DFT results

zinc-blende InP (space group F-43m), C on P's site, charge -1, atom: In with 1 C at 2.23 Å and 3 P at 2.61 Å, 2.2 Å from the defect by r²SCAN → net Bader charge on In in the ground state 0.89 e, shift in the QTAIM atomic charge of In from its value in the defect-free crystal 0.07 e
gas-phase dissociation WCp(CO)2(NO)⁺ → W(CO)2(NO) + Cp⁺ by ωB97M-V//ωB97X-D3(BJ) (remark: not checked against measurements) → D(0 K) 6.72 eV
monoclinic HZO (space group Pc), C-N pair (C_O–N_O), atomically ordered alloy, global-minimum geometry for each charge state q by r²SCAN (remark: not checked against measurements) → defect relaxation volume for q = 0 3.3 Å^3
organosilicate glass (SiCOH) with CH2 as a quarter of its bridges (modelled as Si32C16O48H32), reaction Si-C + HF → Si-F + H-C of one molecule with one Si-C bond, at one 1.86 Å bond picked as typical, with the attacked Si bonded to 2 O and 2 C, and the leaving C to 2 H and 2 Si at angles of 108°, 110° and 118° to the bond, in the product by r2SCAN+rVV10 (remark: the glass is a bond-switching model) → r(Si_attacked–C_leaving) 3.67 angstrom, d(Si–F) between the attacked atom and the F from the molecule 1.60 angstrom, distance d(F–H) between the molecule's F and the H being transferred 2.26 angstrom, distance between the leaving-group carbon and the transferring hydrogen 1.09 angstrom